DFT results

At the PBE level, orthorhombic Sc2Cr5B2C2 [Pbam] shows a volume of 10.3 A^3/atom.
At the PET-OMAD-S (machine-learned potential) level, hexagonal Si3Sb4 [P6_3/m] shows a volume of 31.2 A^3/atom.
According to r2SCAN, trigonal Hg4Sn2S5Te [P3m1] has a volume of 23.1 A^3/atom.
At the Tersoff (force field) level, wurtzite SiGe ([0001] axis strained uniaxially by -2.4%) shows a volume of 21.0 A^3/atom.
According to PET-OMat-S (machine-learned potential), hexagonal Sc3NTe3 [P-62m] has a volume of 24.6 A^3/atom.
At the r2SCAN level, HfWTi2O8 [Pm] (-1.5% uniaxial strain along [100]) shows a volume of 11.2 A^3/atom.
According to PET-MAD-S 1.6 (machine-learned potential), Sc4Al3N7 [R-3m] (-4.5% biaxial strain in the (0001) plane) has a volume of 9.2 A^3/atom.
According to MACE-MPA-0 (machine-learned potential), orthorhombic TaVO4 [Cmmm] (+1.6% biaxial strain parallel to (001)) has a volume of 11.8 A^3/atom.
At the PBE level, monoclinic K2Na3Ag3Se4 [Cm] shows a volume of 28.9 A^3/atom.
At the EAM (force field) level, C14 Fe2W shows a volume of 12.8 A^3/atom.
According to r2SCAN, rhombohedral Mg3Pb5S7Se [R3m] (-0.8% biaxial strain parallel to (0001)) has a volume of 23.3 A^3/atom.
According to PBEsol, Cs2NaBiBr6 [Fm-3m] has a volume of 36.8 A^3/atom.